First-principles data

time-dependent r2SCAN run on perovskite calcium ruthenium trioxide finished: main EELS peak energy (TDDFT) = 36.5 eV
time-dependent r2SCAN run on orthorhombic CoB (cobalt monoboride) (space group Pnma, orthorhombic) finished: main EELS peak energy (TDDFT) = 27.4 eV
time-dependent r2SCAN run on Cd5Al2Te8 (space group I-4m2) finished: main EELS peak energy (TDDFT) = 14.0 eV
time-dependent r2SCAN run on tetragonal Fe4Ir (space group I4/m, tetragonal) finished: main EELS peak energy (TDDFT) = 26.1 eV
time-dependent r2SCAN run on tetragonal EuRu2As2 (space group I4/mmm, tetragonal) finished: main EELS peak energy (TDDFT) = 20.4 eV
time-dependent r2SCAN run on kappa-phase Zr9Mo4O3 finished: main EELS peak energy (TDDFT) = 19.8 eV
time-dependent r2SCAN run on MgAl2S4 (space group Fd-3m) finished: main EELS peak energy (TDDFT) = 19.2 eV
time-dependent r2SCAN run on Cu2FeGeSe4 (space group Pmn21) finished: main EELS peak energy (TDDFT) = 17.9 eV
time-dependent r2SCAN run on ThFe4Al8 (space group I4/mmm) finished: main EELS peak energy (TDDFT) = 17.2 eV
time-dependent LDA run on CsCl-type IrGa (space group Pm-3m, cubic) finished: main EELS peak energy (TDDFT) = 24.2 eV
time-dependent r2SCAN run on tetragonal CoBe4 (space group I4/m, tetragonal) finished: main EELS peak energy (TDDFT) = 21.1 eV
time-dependent r2SCAN run on tetragonal ordered Cd0.5Zn0.5SiP2 (space group I-42m, tetragonal) finished: main EELS peak energy (TDDFT) = 17.5 eV
time-dependent r2SCAN run on cubic CuSn4S8 (space group F-43m, cubic) finished: main EELS peak energy (TDDFT) = 18.2 eV
time-dependent r2SCAN run on Mg3Fe3(PO4)4 (space group P1) finished: main EELS peak energy (TDDFT) = 23.4 eV
time-dependent r2SCAN run on cubic CuZr4S8 (space group F-43m, cubic) finished: main EELS peak energy (TDDFT) = 20.4 eV
time-dependent r2SCAN run on Pt (platinum) finished: main EELS peak energy (TDDFT) = 33.9 eV
time-dependent r2SCAN run on MnIrBr6 (space group C2) finished: main EELS peak energy (TDDFT) = 21.3 eV
time-dependent r2SCAN run on AgCd2AlS4 (space group I-42m) finished: main EELS peak energy (TDDFT) = 17.4 eV
time-dependent r2SCAN run on orthorhombic CuMnHfS4 (space group Imma, orthorhombic) finished: main EELS peak energy (TDDFT) = 20.9 eV
time-dependent r2SCAN run on Hf3MnIr2 (space group Cmmm) finished: main EELS peak energy (TDDFT) = 22.3 eV
time-dependent r2SCAN run on C49 hafnium disilicide (space group Cmcm, orthorhombic) finished: main EELS peak energy (TDDFT) = 19.3 eV
time-dependent r2SCAN run on Cs2RuCl6 (space group Fm-3m) finished: main EELS peak energy (TDDFT) = 23.4 eV
time-dependent r2SCAN run on Ni2MnSi (space group Fm-3m) finished: main EELS peak energy (TDDFT) = 22.1 eV
time-dependent r2SCAN run on Mn3Al2Ge (space group C2/m) finished: main EELS peak energy (TDDFT) = 18.3 eV
time-dependent r2SCAN run on cubic Al5Te4Se4 (space group F-43m, cubic) finished: main EELS peak energy (TDDFT) = 16.9 eV
time-dependent r2SCAN run on monoclinic BaRh2Si9 (space group C2/c, monoclinic) finished: main EELS peak energy (TDDFT) = 19.3 eV
time-dependent r2SCAN run on hexagonal CaGaSn (space group P6_3/mmc, hexagonal) finished: main EELS peak energy (TDDFT) = 13.1 eV
time-dependent r2SCAN run on tetragonal CaHfIr (space group P4/nmm, tetragonal) finished: main EELS peak energy (TDDFT) = 14.1 eV
time-dependent r2SCAN run on CaHgSn (space group P63mc) finished: main EELS peak energy (TDDFT) = 12.9 eV
time-dependent r2SCAN run on orthorhombic ZrFeSi (space group Pnma, orthorhombic) finished: main EELS peak energy (TDDFT) = 19.4 eV
time-dependent r2SCAN run on CuCo4S8 (space group F-43m) finished: main EELS peak energy (TDDFT) = 23.2 eV
time-dependent r2SCAN run on perovskite CaRhO3 (space group Pnma, orthorhombic) finished: main EELS peak energy (TDDFT) = 37.1 eV